Calculated properties

| formula | space group | system | theory | result |
|---|---|---|---|---|
| hexagonal ordered Hf0.5Zr0.5Sb0.5As0.5 | P-6m2 | - | HSE06 | calculated E_gap 0.00 eV |
| orthorhombic ordered Ta0.5Nb0.5Mo | Cmm2 | - | PBEsol | volume per atom 16.4 Å³/atom |
| rhombohedral iron tin lead oxide FeSnPb2O6 | R3 | - | r2SCAN | calculated E_gap 0.00 eV |
| hexagonal V4C2PS(11-20) surface | P-6m2 | 6.1 Å thick film | LDA | calculated E_gap 0.00 eV |
| tetragonal lanthanum cobalt arsenide LaCo2As2(101) surface | I4/mmm | 3.7 Å thick film | WC | net spin moment 0.16 Bohr magnetons per atom |
| CoPSe | P213 | (001) surface, 5.5 Å film | r2SCAN+rVV10 | WF 4.90 eV |
| orthorhombic strontium hafnium telluride Sr2HfTe4(010) surface | Pbam | 6.6 Å thick film | PBEsol | IP 4.40 eV |
| Ca2PdO4 | Fd-3m | - | r2SCAN | calculated E_gap 0.00 eV |
| tetragonal Y-Nb-Ru compound Y3NbRu4 | P4/mmm | neutral vacancy on the Y sublattice (14-fold site), 32-atom supercell | r2SCAN+SOC | DOS within ~0.4 eV of EF 0.638 states/eV per atom |
| orthorhombic ordered Ga0.6Al0.4P(010) surface | Imm2 | 9.6 Å thick film | TPSS | electron affinity 4.51 eV |
| YPd3Al2 | P63/mmc | neutral Al vacancy, 36-atom cell | optPBE-vdW | DOS within ~0.4 eV of EF 0.464 states/eV per atom |
| GdAlO3 | Imma | neutral Al vacancy, 40-atom cell | PBEsol | net spin magnetic moment per cell 53 μB; maximum local spin moment 6.848 μB |